Computed values

AlTaO4 (Pbcn), +2% uniaxial strain along [010] by PBEsol => longest Ta bond length in the first coordination shell 2.093 Å, average transverse strain -0.574 %
orthorhombic ZrTi$_{2}$TaVN$_{5}$ (Imm2), ε_[001] = -1.5%, uniaxial by PBE => longest Ta bond length in the first coordination shell 2.182 Å, average transverse strain 0.403 %